Q: What does r2SCAN give for Mo2SiO6 (Pnma, no. 62)?
A: The theoretical density is 5.20 g/cm3 and the cohesive energy is 5.97 eV atom⁻¹.

Task: estimate the HSEsol result for KNa2Sb (Pmmn).
Answer: calculated electronic band gap 0.86 eV
Measurements on KNa2Sb (cubic, AlCu2Mn type, Fm-3m) find a band gap of 1.0 eV (p-type).

Task: estimate the r2SCAN result for ScRhP (P4/nmm, no. 129).
Answer: volume 15.6 Å³ per atom

Q: What does r2SCAN give for CsCuFe2Se4 (Ccc2, no. 37)?
A: The enthalpy of formation is -0.69 eV atom⁻¹.

Q: What does r²SCAN+rVV10 give for GeIrF8 (P21212, no. 18)?
A: The magnetic moment is 0.00 μB/atom.

Q: What does r²SCAN+DMFT at 600 K with a fixed double counting, paramagnetic give for Co2TiGa (I4/mmm, no. 139) (double counting: fixed, bands: r2scan, kelvin: 600)?
A: The paramagnetic DMFT band gap is 0.0 eV and the largest screened local moment along one axis from paramagnetic DMFT is 0.40 μB.

Task: estimate the r²SCAN+U+rVV10 result for CoSnNbO6 (P321, no. 150).
Answer: enthalpy of formation -2.13 eV atom⁻¹

Task: estimate the r2SCAN result for BSe2(010) surface (Pnma, no. 62).
Answer: surface energy γ 0.03 J/m2

Q: What does r2SCAN give for LuRu2Si2(001) surface (I4/mmm, no. 139)?
A: The surface energy γ is 1.65 J/m2.

Task: estimate the r2SCAN result for NiTi2V2N3 (P-3m1, no. 164) (remark: the magnetic order is undecided).
Answer: maximum atomic magnetic moment μ_max 0.39 μB, magnetisation μ_0M 0.18 T, absolute value of the spin polarization at E_F 21 % and E(lowest non-FM order) − E(FM) 1 meV per magnetic atom

Q: What does r2SCAN give for YW4B (Pmmn, no. 59)?
A: The theoretical density is 14.07 g/cm3, the decomposition energy (negative if stable) is 36 meV/atom and the density of states at the Fermi level is 0.39 per eV per atom.

Q: What does r2SCAN give for NiAs-type NiTe?
A: The modulus of elasticity in shear is 35 GPa and the tensile modulus is 85 GPa.

Q: What does r2SCAN give for Mn2Fe2Ir2AlB2 (Cmmm)?
A: The B_0 is 235 GPa.

Q: What does PBEsol give for Ti2Co3RhIn2 (P4/nmm)?
A: The B_0 is 183 GPa.

Task: estimate the a photovoltaic cell's simulation (drift-diffusion, with G0W0's gap and AMSET on r²SCAN's bands) result for In12P10S3 (R3, no. 146) (light: lamp, lifetime: 1, gap: G0W0, bands: semilocal).
Answer: η_cell under lamp irradiation 25.8 %, open-circuit voltage under lamp illumination 0.72 V, short-circuit responsivity under the lamp spectrum 472 mA/W and fill factor (FF) under the lamp 76 %

Task: estimate the r2SCAN result for MgGa2SiO6 (P-1, no. 2).
Answer: enthalpy of formation -2.57 eV atom⁻¹